Task: estimate the r2SCAN result for the (0 1 0) surface of HgPb2Sn (#8) (6.8 Å thick film) (remark: doubtful: it includes the strain energy of another functional's geometry).
Answer: surface energy 0.2 J/m²

Q: What does PBEsol give for K2Sn2CTe (#156)?
A: The density of states within about 0.2 eV of the Fermi level is 0.770 states/eV per atom, the shear modulus (Hill average) is 18.91 GPa, the Young's modulus (Hill average) is 47.36 GPa, the elastic constant C11 is 70.29 GPa, the elastic constant C12 is 18.89 GPa and the elastic constant C13 is 13.47 GPa.

Q: What does PBE give for a neutral vacant niobium site in layered LiNbO2 (32 atoms per supercell) (remark: doubtful: the moment doesn't fit the electron count, so bands are partly filled on this k-mesh)?
A: The net spin moment of the cell is 1.125 μB and the largest spin moment on one atom is 0.284 μB.

Task: estimate the PBEsol result for Na6S5O (P31m).
Answer: electron effective mass 0.35 electron masses

Task: estimate the r2SCAN+rVV10 result for manganese on the iron site (site 1 of 2) in Fe2NiB3 (#63) (doped with 12.5% manganese).
Answer: density of states within about 0.4 eV of the Fermi level 0.394 states/eV per atom, spin polarisation near the Fermi level -25.79 %, net spin moment of the cell 14.11 μB and largest spin moment on one atom 2.069 μB

Task: estimate the r2SCAN result for CuAg3SO (#160).
Answer: hole mass (harmonic mean over directions) 0.459 m_e, highest zone-centre vibration of the computed cell 606.6 cm⁻¹ and energy of mixing from Ag4SO and Cu4SO in the P-43m structure -21.38 meV/atom

Q: What does HSE06 give for a sheet of GeP (C2/m) (1 layer) (remark: doubtful: the result may owe much to the strain of another method's geometry)?
A: The electron affinity is 3.8 eV.

Task: estimate the r2SCAN result for BaSrTiNbO6 (#47).
Answer: density 5.931 g/cm³, mean distance to the nearest neighbour 2.168 Å, lattice constant a 4.018 Å, lattice constant b 5.666 Å, lattice constant c 5.678 Å and mean distance from Sr to its 12 nearest neighbours 2.823 Å

Task: estimate the PET-OMAD-S (machine-learned potential) result for SrLi (#221).
Answer: energy of mixing from Sr and Li in the Im-3m structure 13.32 meV/atom

Task: estimate the PBEsol result for Ba2ZrPbO6 (P4/mmm).
Answer: lattice constant a 4.234 Å, lattice constant c 8.423 Å, density 7.359 g/cm³, mean distance to the nearest neighbour 2.271 Å and mean distance from Pb to its 6 nearest neighbours 2.129 Å

Q: What does PBE give for VNbO4 (I41md)?
A: The calculated band gap is 0.0 eV.

Q: What does PBEsol give for a two-dimensional (2D) nanosheet of Ge4STe2Se?
A: The formation energy is -0.1 eV per atom.

Task: estimate the PBEsol result for MgGe3O4 (P21/m).
Answer: density 4.873 g/cm³, mean distance to the nearest neighbour 1.953 Å, lattice constant a 4.191 Å, lattice constant b 3.989 Å, lattice constant c 12.62 Å and β of the conventional cell 98.46 °

Task: estimate the PBEsol result for a neutral vacant potassium site in K2AlF5 (#123) (32 atoms per supercell).
Answer: net spin moment of the cell 1 μB and largest spin moment on one atom 0.048 μB

Q: What does PBEsol give for the (0 0 1) surface of AuCu2Sn (#63) (6.6 Å thick film)?
A: The mean distance to the nearest neighbour is 2.678 Å, the distance between the film's outermost nuclei is 4.833 Å and the shortest distance between two atoms is 2.634 Å.

Task: estimate the PBE result for the (0001) surface of beta-Ge3N4 (6.2 Å thick film).
Answer: mean distance to the nearest neighbour 1.796 Å, distance between the film's outermost nuclei 5.287 Å and shortest distance between two atoms 1.743 Å